First-principles data

r2SCAN gives Ge2Ni4SiSnTi3 (space group No. 44) (remark: doubtful: the cell and its end members may not have kept one structure) an energy of mixing from Ti3Ni4Ge2Si2 and Ti3Ni4Ge2Sn2 in the Immm structure of 2.312 meV/atom.